C14H10N2O6V [P-1] by r²SCAN+rVV10 shifted to the HSE06 gap -> n∞ 1.81, ε∞ 3.28, n at 589 nm 1.86, optical anisotropy Δn in the long-wavelength limit 0.461, birefringence at a wavelength of 589 nm 0.521, Abbe value 20
AuAg5Se4 [C2/m] by DFT (r2SCAN) -> average QTAIM charge of Ag 0.31 e, average QTAIM charge of Au 0.14 e, average QTAIM charge of Se -0.43 e
ScCa4Se5 [I4/mmm] by r²SCAN+rVV10 -> abs. cross section per particle volume (small sphere in water, 400–700 nm) 0.93 μm²/μm³, abs. cross section per particle volume (small sphere in water, 700–1350 nm) 9.3 μm²/μm³
ZrSrSb [P4/nmm] by r²SCAN+rVV10 -> Sr 4d PDOS at EF (states/eV/Sr atom) 0.17, Zr 4d PDOS at EF (states/eV/Zr atom) 0.71, Sb 5s PDOS at EF (states/eV/Sb atom) 0.003, Sb 5p PDOS at EF (states/eV/Sb atom) 0.034
BiPtCa [F-43m] by r²SCAN+rVV10 -> formation enthalpy -0.8 eV atom⁻¹
Zn9Rh4Y11 [Cmmm] by DFT (r2SCAN) -> average QTAIM charge of Y 1.52 e, average QTAIM charge of Rh -1.69 e, average QTAIM charge of Zn -1.10 e
Sn6Ti10Sb [P-31m] by DFT (r2SCAN) -> formation enthalpy -0.4 eV atom⁻¹
ScPd2F8 [C2/m] by DFT (r2SCAN) -> DOS at EF 0.10 per eV per atom
K2AuSbBr6 [P1] by r²SCAN+rVV10 -> K 3p electron count per atom (filled states) 6.0, barycentre of the filled part of the K 3p band referenced to the valence band edge Ev -12.95 eV, Au 5d electron count per atom (filled states) 9.7, barycentre of the filled part of the Au 5d band referenced to the valence band edge Ev -2.31 eV, Sb 5s electron count per atom (filled states) 1.9, barycentre of the filled part of the Sb 5s band referenced to the valence band edge Ev -7.71 eV
IrNiCrV [Pmmm] by DFT (r2SCAN) -> net magnetic moment μ 0.3 μB per atom
Am(CO3)F [P-62m] by DFT (r2SCAN) -> O 2p electron count per atom (filled states) 4.7, barycentre of the filled part of the O 2p band referenced to the valence band edge Ev -4.52 eV, F 2p electron count per atom (filled states) 5.5, barycentre of the filled part of the F 2p band referenced to the valence band edge Ev -5.43 eV
InSbF6 [C2/m] by DFT (r2SCAN) -> hole effective mass along the b axis 0.89 m₀, mh* (∥ c) 1.1 m₀, mh* normal to the bc plane 6.4 m₀
Pd3NiTi2ZrAs4 [Pm] by DFT (r2SCAN) -> cell volume per atom 17 Å3/atom
KPSe2S [Immm] by r²SCAN+rVV10 -> shortest P–Se distance 2.13 Å, shortest P–S distance 2.15 Å, shortest K–Se distance 3.51 Å
ZnPdEu [Pnma] by DFT (r2SCAN) -> shortest Pd–Zn distance 2.64 Å, shortest Eu–Pd distance 3.07 Å
V2HfB6 [P6/mmm] by DFT (r2SCAN) -> dNN(B–B) 1.70 Å, shortest V–B distance 2.36 Å, shortest Hf–B distance 2.40 Å